We ran rev-vdW-DF2//r2SCAN+rVV10 on the reaction [C5H7O2]* + AlMe2(OiPr) → Me* + [C5H7O2]AlMe(OiPr)* (AlMe2(OiPr) = isopropoxodimethylaluminium) at a full inhibitor layer of acetylacetone (enol) (bound by Hacac + OH* → C5H7O2* + H2O; 3.6 per nm²), less one molecule per cell, on non-crystalline Al2O3 with 7.2 surface OH groups per square nanometer (simulation cell cross-section 1.11 nm²) (remark: not checked against measurements; a higher saddle may lie on the way; one patch of a glass that a learned potential made; the slab has a lower form) and found that its apparent activation energy relative to the separated reactants is 0.16 eV and its surface reaction barrier starting from the adsorbed state is 1.26 eV.
When the reaction [C4H7O2]* + HfCl4 → Cl* + [C4H7O2]HfCl3 at a full inhibitor layer of butanoic acid (bound by nPrCOOH + OH* → C4H7O2* + H2O; 3.4 per nm²), less one molecule per cell, on non-crystalline SiO2 with 4.1 surface OH groups per square nanometer (simulation cell cross-section 1.45 nm²) is calculated with r2SCAN+rVV10 (remark: not checked against measurements; a higher saddle may lie on the way; an unconfirmed saddle; one patch of a glass that a learned potential made; the slab has a lower form), the apparent activation energy relative to the separated reactants is 0.05 eV and the surface reaction barrier starting from the adsorbed state is 1.89 eV.
We ran r2SCAN on r2SCAN+rVV10 geometries on the reaction Si-C + NH3 → Si-NH2 + H-C of one molecule with one Si-C bond in amorphous silicon oxycarbide with 9% C and no H (modelled as Si42C10O64) (at one 1.97 Å bond picked as typical, with the attacked Si bonded to 3 O and 1 C, and the leaving C to 4 Si at angles of 100°, 110° and 111° to the bond) (remark: barely checked against measurements; the glass is a bond-switching model; probably about 0.2 eV too low, to judge by coupled cluster on molecules) and found that its ΔE‡ (relative to the separated gas molecule and glass) is 3.59 eV.
When the reaction Si-Si + HF → Si-F + H-Si of one molecule with one Si-Si bond in silicon-rich hydrogenated amorphous silicon nitride (SiN:H) with 13% H (modelled as Si52N56H16) (at one 2.44 Å bond picked for a low product, with the attacked Si bonded to 3 N and 1 Si, and the leaving Si to 3 N and 1 Si at angles of 90°, 114° and 119° to the bond) is calculated with PBE0-D3(BJ) on r2SCAN+rVV10 geometries (remark: barely checked against measurements; the glass is a bond-switching model; probably about 0.2 eV too low, to judge by coupled cluster on molecules; the highest of 2 saddles; a higher saddle may lie on the way), the ΔE‡ (relative to the separated gas molecule and glass) is 1.50 eV and the ΔE‡ relative to the molecule's lowest minimum beside the bond is 0.61 eV.
We ran r2SCAN+rVV10 on the reaction Si-O + H2 → Si-H + H-O of one molecule with one Si-O bond in OSG (SiCOH) with one methyl group per three Si atoms (modeled as Si30C10O55H30) (one site chosen for a low-lying TS, d(Si–O) = 1.62 Å, ∠Si–O–Si = 122°, 4 O on the attacked Si, 2 Si on the leaving O) (remark: barely checked against measurements; the glass is a bond-switching model; probably about 0.2 eV too low, to judge by coupled cluster on molecules) and found that its ΔE‡ (relative to the separated gas molecule and glass) is 2.11 eV and its ΔE‡ relative to the molecule's lowest minimum beside the bond is 2.20 eV.
When the reaction Si-H + H2 → Si-H + H2 of one molecule with one Si-H bond in amorphous Si40C44H60 (SiC:H, [H] = 42 at.%) (attack at a single representative 1.48 Å bond, on a four-coordinate Si with H at 1.48 Å and C at 1.84, 1.88 and 1.95 Å, departing H bound to 1 Si) is calculated with r2SCAN+rVV10 (remark: barely checked against measurements; the glass is a bond-switching model; other bonds change too; probably about 0.2 eV too low, to judge by coupled cluster on molecules), the ΔE‡ (relative to the separated gas molecule and glass) is 2.79 eV and the ΔE‡ relative to the molecule's lowest minimum beside the bond is 2.70 eV.
We ran rev-vdW-DF2 on r2SCAN+rVV10 geometries on the reaction C=C + H2O → C(OH)-CH of one molecule with one C=C bond in hydrogenated a-C containing 36 atom % H (C96H54 supercell) (at one 1.35 Å bond picked for a low transition state, with the attacked C bonded to 3 C, and the double bond's other C to 3 C at angles of 109° and 115° to the bond) (remark: barely checked against measurements; the glass is a bond-switching model; probably about 0.2 eV too low, to judge by coupled cluster on molecules) and found that its ΔE‡ (relative to the separated gas molecule and glass) is 1.63 eV and its ΔE‡ relative to the molecule's lowest minimum beside the bond is 1.74 eV.
We ran PBE0-D3(BJ) on r2SCAN+rVV10 geometries on the reaction Si-OH + HCl → Si-Cl + H2O of one molecule with one Si-OH bond in a-SiO2 (1 OH per 6 Si, Si36O75H6 supercell) (attack at Si with 4 O nearest neighbors, breaking a typical 1.62 Å bond to O, which has 1 H and 1 Si as neighbors and a bond angle of 122°) (remark: barely checked against measurements; the glass is a bond-switching model; probably about 0.2 eV too low, to judge by coupled cluster on molecules; leaves out any barrier to the bond's final parting) and found that its ΔE‡ (relative to the separated gas molecule and glass) is 1.02 eV and its ΔE‡ relative to the molecule's lowest minimum beside the bond is 1.37 eV.
When the reaction Si-H* + MoOCl4 → Si-(MoOCl4·H)* on H/Si(100)-(2×1) at one H per dimer atom (simulation cell cross-section 1.18 nm²) is calculated with rev-vdW-DF2//r2SCAN+rVV10 (remark: r2SCAN+rVV10 missed its lab check on barriers; its electronic state is in doubt), the apparent activation energy relative to the separated reactants is -0.01 eV.
We ran HSE06-D3(BJ)//r2SCAN+rVV10 on the reaction [C11H19O2]* + HfCp(NMe2)3 → NMe2* + [C11H19O2]Hf(C5H5)(NMe2)2* (HfCp(NMe2)3 = (cyclopentadienyl)tris(dimethylamido)hafnium) at a full inhibitor layer of 2,2,6,6-tetramethyl-3,5-heptanedione (enol) (bound by Hthd + OH* → C11H19O2* + H2O; 1.7 per nm²), less one molecule per cell, on non-crystalline HfO2 with 6.7 surface OH groups per square nanometer (simulation cell cross-section 1.19 nm²) (remark: not checked against measurements; from a constrained structure, not a true saddle; one patch of a glass that a learned potential made) and found that its apparent activation energy relative to the separated reactants is 1.48 eV and its surface reaction barrier starting from the adsorbed state is 2.82 eV.
We ran r2SCAN+rVV10 on the reaction Ru(tmm)(CO)3 → Ru(tmm)(CO)2* + CO (Ru(tmm)(CO)3 = tricarbonyl(trimethylenemethane)ruthenium) at a full inhibitor layer of bis(dimethylamino)dimethylsilane (bound by SiMe2(NMe2)2 + H* → SiC4H12N* + C2H7N; 3.1 per nm²) on non-crystalline Ta2O5 with 4.7 surface OH groups per square nanometer (simulation cell cross-section 1.27 nm²) (remark: not checked against measurements; from a constrained structure, not a true saddle; one patch of a glass that a learned potential made; the slab has a lower form) and found that its apparent activation energy relative to the separated reactants is 3.85 eV, its surface reaction barrier starting from the adsorbed state is 4.29 eV and its transition-state destabilization by the inhibitor (positive if raised), inhibited minus uninhibited surface at their respective best sites is 3.16 eV.
When the reaction [C6H17N2Si]* + HfCl4 → Cl* + [C6H17N2Si]HfCl3* at a full inhibitor layer of bis(dimethylamino)dimethylsilane (bound by SiMe2(NMe2)2 → SiC6H17N2* + ½ H2; 2.0 per nm²) on Mo (110), bare (simulation cell cross-section 1.54 nm²) is calculated with r2SCAN+rVV10 (remark: not checked against measurements; an unconfirmed saddle), the apparent activation energy relative to the separated reactants is 0.22 eV and the surface reaction barrier starting from the adsorbed state is 0.73 eV.
We ran optB88-vdW//r2SCAN+rVV10 on the reaction MoCp2H2 → MoH2(C5H5)* + C5H5* (MoCp2H2 = bis(cyclopentadienyl)dihydridomolybdenum) on Pt (111), bare (simulation cell cross-section 1.07 nm²) (remark: r2SCAN+rVV10 missed its lab check on barriers; a higher saddle may lie on the way; its electronic state is in doubt; the path was followed in a higher electronic state) and found that its apparent activation energy relative to the separated reactants is -2.44 eV.
When the reaction MoCp2H2 → MoH2(C5H5)* + C5H5* (MoCp2H2 = bis(cyclopentadienyl)dihydridomolybdenum) at a full inhibitor layer of butanethiol (bound by BuSH → C4H9S* + ½ H2; 5.6 per nm²), less one molecule per cell, on clean TiN(100) (simulation cell cross-section 1.78 nm²) is calculated with optB88-vdW//r2SCAN+rVV10 (remark: not checked against measurements; from a constrained structure, not a true saddle; the inhibitors move aside, over an unknown barrier; the reference layer relaxed to a lower form), the apparent activation energy relative to the separated reactants is 2.88 eV, the surface reaction barrier starting from the adsorbed state is 3.55 eV and the transition-state destabilization by the inhibitor (positive if raised), inhibited minus uninhibited surface at their respective best sites is 4.83 eV.
We ran rev-vdW-DF2//r2SCAN+rVV10 on the reaction O-H* + MoO2Cl2 → O-MoO2Cl* + HCl at a full inhibitor layer of aniline (bound by aniline + OH* → C6H6N* + H2O; 2.7 per nm²), less one molecule per cell, on non-crystalline TiO2 with 4.1 surface OH groups per square nanometer (simulation cell cross-section 1.46 nm²) (remark: not checked against measurements; one patch of a glass that a learned potential made) and found that its apparent activation energy relative to the separated reactants is -0.27 eV, its surface reaction barrier starting from the adsorbed state is 0.93 eV, its transition-state destabilization by the inhibitor (positive if raised), inhibited minus uninhibited surface at their respective best sites is 0.35 eV, its reaction energy to the adsorbed products, relative to the separated reactants is -0.82 eV and its reaction energy including product desorption, relative to the separated reactants is -0.37 eV.
We ran r2SCAN on r2SCAN+rVV10 geometries on the reaction Si-O + H2O → Si-OH + H-O of one molecule with one Si-O bond in Al2SiO5 in the amorphous state (at a 1.66 Å scissile bond chosen as representative, where the attacked silicon has 4 O ligands and the leaving oxygen binds 1 Si and 2 Al at 106° and 116° to the bond) (remark: barely checked against measurements; a learned potential made the glass; other bonds change too; probably about 0.2 eV too low, to judge by coupled cluster on molecules; the search is unsure in glasses with a metal; the highest of 2 saddles; the attacked bond doesn't fully break; a higher saddle may lie on the way) and found that its ΔE‡ (relative to the separated gas molecule and glass) is 1.47 eV.
When the reaction [C5H7O2]* + Ru(dmbd)(CO)3 → [C5H7O2]Ru(dmbd)(CO)2* + CO (Ru(dmbd)(CO)3 = tricarbonyl(2,3-dimethylbutadiene)ruthenium) at a full inhibitor layer of acetylacetone (enol) (bound by Hacac + NH2* → C5H7O2* + NH3; 3.4 per nm²), less one molecule per cell, on amorphous Si3N4 with 4.3 NH2 and 4.3 NH per nm² (1.16 nm² cell) is calculated with optB88-vdW//r2SCAN+rVV10 (remark: not checked against measurements; an unconfirmed saddle; its edge-sharing tetrahedra may be unusually reactive; one patch of a glass that a learned potential made; the slab has a lower form), the apparent activation energy relative to the separated reactants is 0.89 eV and the surface reaction barrier starting from the adsorbed state is 1.97 eV.
We ran optB88-vdW//r2SCAN+rVV10 on the reaction NiCp2 → Ni(C5H5)* + C5H5* (NiCp2 = bis(cyclopentadienyl)nickel) on bare Ru(0001) (1.01 nm² cell) (remark: r2SCAN+rVV10 missed its lab check on barriers; a higher saddle may lie on the way; crowded by its periodic images) and found that its apparent activation energy relative to the separated reactants is -3.29 eV.
We ran r2SCAN on r2SCAN+rVV10 geometries on the reaction Si-CH3 + H2 → Si-H + CH4 of one molecule with one Si-CH3 bond in methyl-terminated OSG (SiCOH) with Me/Si ≈ 0.67 (Si27C18O45H54 cell) (one typical bond, r = 1.83 Å, θ(Si–C–X) = 109°/111°/112°, nearest neighbors of attacked Si: 3 O and 1 C, of leaving C: 3 H and 1 Si) (remark: barely checked against measurements; the glass is a bond-switching model; other bonds change too; probably about 0.2 eV too low, to judge by coupled cluster on molecules) and found that its ΔE‡ (relative to the separated gas molecule and glass) is 3.06 eV and its ΔE‡ relative to the molecule's lowest minimum beside the bond is 3.04 eV.
We ran r2SCAN+rVV10 on the reaction Al-O + H2O → Al-OH + H-O of one molecule with one Al-O bond in HfAl2O5 in the amorphous state (one reaction site chosen for a low transition state: 1.71 Å bond, attacked Al 4-fold coordinated by O, leaving O linked to 2 Al and 1 Hf, making angles of 123° and 128° with the bond) (remark: barely checked against measurements; a learned potential made the glass; other bonds change too; probably about 0.2 eV too low, to judge by coupled cluster on molecules; the search is unsure in glasses with a metal; the attacked bond doesn't fully break) and found that its ΔE‡ (relative to the separated gas molecule and glass) is 0.04 eV and its ΔE‡ relative to the molecule's lowest minimum beside the bond is 0.52 eV.
When the reaction Al-N + H2 → Al-H + H-N of one molecule with one Al-N bond in amorphous AlN (at one 1.97 Å bond picked as typical, with the attacked Al bonded to 4 N, and the leaving N to 4 Al at angles of 89°, 107° and 112° to the bond) is calculated with r2SCAN on r2SCAN+rVV10 geometries (remark: barely checked against measurements; a learned potential made the glass; other bonds change too; probably about 0.2 eV too low, to judge by coupled cluster on molecules; the search is unsure in glasses with a metal; leaves out any barrier to the bond's final parting), the ΔE‡ (relative to the separated gas molecule and glass) is 2.57 eV and the ΔE‡ relative to the molecule's lowest minimum beside the bond is 1.18 eV.
When the reaction HfCp(NMe2)3 → C11H22HfN3* + H* (by C-H scission; HfCp(NMe2)3 = (cyclopentadienyl)tris(dimethylamido)hafnium) at a full inhibitor layer of 1,3-dimethylimidazol-2-ylidene (bound by IMe → C5H7N2* + ½ H2; 3.4 per nm²) on bare W(110) (1.48 nm² cell) is calculated with r2SCAN+rVV10 (remark: not checked against measurements; an unconfirmed saddle), the apparent activation energy relative to the separated reactants is 1.06 eV, the surface reaction barrier starting from the adsorbed state is 1.90 eV and the transition-state destabilization by the inhibitor (positive if raised), inhibited minus uninhibited surface at their respective best sites is 4.27 eV.
We ran r2SCAN on r2SCAN+rVV10 geometries on the reaction Zr-O + H2O → Zr-OH + H-O of one molecule with one Zr-O bond in ZrSiO4 in the amorphous state (one bond chosen for a low-lying TS, d(Zr–O) = 2.07 Å, ∠Zr–O–Zr = 99° and 155° from this bond, 5 O on the attacked Zr, 3 Zr on the leaving O) (remark: barely checked against measurements; a learned potential made the glass; other bonds change too; probably about 0.2 eV too low, to judge by coupled cluster on molecules; the search is unsure in glasses with a metal; the attacked bond doesn't fully break) and found that its ΔE‡ (relative to the separated gas molecule and glass) is -0.72 eV and its ΔE‡ relative to the molecule's lowest minimum beside the bond is 0.43 eV.
When the reaction O-H* + Ru(tmm)(CO)3 → O-Ru(CO)3(tmm·H)* (Ru(tmm)(CO)3 = tricarbonyl(trimethylenemethane)ruthenium) at a full inhibitor layer of aniline (bound by aniline + OH* → C6H6N* + H2O; 4.2 per nm²), less one molecule per cell, on native copper oxide modeled as Cu2O(100) with 5.6 bridging OH nm⁻² (simulation cell cross-section 1.43 nm²) is calculated with HSE06-D3(BJ)//r2SCAN+rVV10 (remark: not checked against measurements; from a constrained structure, not a true saddle), the apparent activation energy relative to the separated reactants is 1.41 eV, the surface reaction barrier starting from the adsorbed state is 2.08 eV and the transition-state destabilization by the inhibitor (positive if raised), inhibited minus uninhibited surface at their respective best sites is 1.09 eV.